Computed values

Task: estimate the LDA result for the (001) Sc₂SiSe surface (space group Cmcm, no. 63) (3.7 Å film).
Answer: density of states within about 0.2 eV of the Fermi level 1.238 states/eV per atom

Q: What does BEEF-vdW give for the (001) surface of Pd5Al2 (space group C2/c) (7.1 Å film)?
A: The density of states within about 0.2 eV of the Fermi level is 0.379 states/eV per atom.

Task: estimate the LDA result for a (100) film of Ag₅Al₃ (about 9 Å thick ({103} on the underlying tetragonal axes), with Pd for the outermost Ag) (remark: doubtful).
Answer: density of states within about 0.2 eV of the Fermi level 0.380 states/eV per atom

Q: What does r²SCAN+rVV10 give for Y₂NiAs₂ (space group P6₃/mmc, no. 194)?
A: The density of states within about 0.2 eV of the Fermi level is 0.244 states/eV per atom.

Task: estimate the PBEsol result for Sc₃SnO (space group P4/mbm, no. 127).
Answer: density of states within about 0.2 eV of the Fermi level 0.875 states/eV per atom

Task: estimate the HSE06 result for a (100) film of RuAl₈ (about 13 Å thick ({110} on the underlying cubic axes), with Ga for the outermost Al).
Answer: density of states within about 0.2 eV of the Fermi level 0.370 states/eV per atom

Q: What does r²SCAN give for the (010) Ag₄Al₃ surface (space group Cm, no. 8) (4.4 Å film)?
A: The density of states within about 0.2 eV of the Fermi level is 0.448 states/eV per atom.

Task: estimate the r²SCAN result for EuAu₂Ge₂ (space group I4/mmm, no. 139).
Answer: density of states within about 0.2 eV of the Fermi level 0.759 states/eV per atom, spin polarisation near the Fermi level 62.80 % and largest spin moment on one atom 6.461 μB

Task: estimate the r²SCAN result for the (10-10) surface of Ca3NiAl3Si2 (space group P-62m) (11.8 Å film).
Answer: density of states within about 0.2 eV of the Fermi level 0.575 states/eV per atom

Q: What does HSE06 give for the (11-20) Ru₂Co₂NiAl₅ surface (space group R-3m, no. 166) (8.2 Å film)?
A: The density of states within about 0.2 eV of the Fermi level is 0.350 states/eV per atom.

Q: What does optPBE-vdW give for Au₂AgCuIn (space group R3m, no. 160)?
A: The density of states within about 0.2 eV of the Fermi level is 0.302 states/eV per atom.

Task: estimate the WC result for CoNi₂ (space group P-3m1, no. 164).
Answer: density of states within about 0.2 eV of the Fermi level 1.165 states/eV per atom, mean Fermi velocity 3.140 10⁵ m/s, spin polarisation near the Fermi level -73.32 % and largest spin moment on one atom 1.658 μB

Q: What does PBEsol give for the (10-10) surface of LaPdHg (space group P-62m) (20.0 Å film)?
A: The density of states within about 0.2 eV of the Fermi level is 0.744 states/eV per atom.

Task: estimate the HSE06 result for the (100) Ca₂Cu₂Ga surface (space group Immm, no. 71) (8.5 Å film) (remark: doubtful).
Answer: density of states within about 0.2 eV of the Fermi level 0.306 states/eV per atom

Q: What does HSE06 give for the (110) MgYAu₂ surface (space group P4/mmm, no. 123) (7.2 Å film)?
A: The density of states within about 0.2 eV of the Fermi level is 0.398 states/eV per atom.

Task: estimate the rVV10 result for W₂ReS₄Se₂ (space group Cm, no. 8).
Answer: density of states within about 0.2 eV of the Fermi level 0.531 states/eV per atom

Task: estimate the PBEsol result for CoPt₂Al₄ (space group R-3m, no. 166) (remark: doubtful: the average over energy may be far from the value at the Fermi level itself, and can even change the other way).
Answer: density of states within about 0.2 eV of the Fermi level 0.184 states/eV per atom

Task: estimate the optPBE-vdW result for Ni3AuZn2 (space group P4/mmm).
Answer: density of states within about 0.2 eV of the Fermi level 0.442 states/eV per atom

Q: What does r²SCAN give for the (110) Fe₂CoNi surface (space group Pmmm, no. 47) (4.0 Å film)?
A: The density of states within about 0.2 eV of the Fermi level is 0.739 states/eV per atom, the spin polarisation near the Fermi level is -65.07 % and the largest spin moment on one atom is 3.063 μB.

Task: estimate the optB88-vdW result for a (11-20) film of MgSc2Au4In (about 12 Å thick ({110} on the underlying cubic axes), with Ga for the outermost In).
Answer: density of states within about 0.2 eV of the Fermi level 0.541 states/eV per atom

Task: estimate the r²SCAN+SOC result for WB₄ (tungsten tetraboride) (space group P6₃/mmc, no. 194).
Answer: density of states within about 0.2 eV of the Fermi level 0.093 states/eV per atom

Q: What does LDA give for Hf₂Sb (space group I4/mmm, no. 139)?
A: The density of states within about 0.2 eV of the Fermi level is 0.835 states/eV per atom and the mean Fermi velocity is 3.333 10⁵ m/s.

Task: estimate the WC result for the (110) surface of Pt (platinum) (space group I4/mmm, no. 139) (21.3 Å film).
Answer: density of states within about 0.2 eV of the Fermi level 1.200 states/eV per atom

Task: estimate the r²SCAN result for the (101) surface of CaPt2GaSn (space group P4/nmm) (7.9 Å film).
Answer: density of states within about 0.2 eV of the Fermi level 0.471 states/eV per atom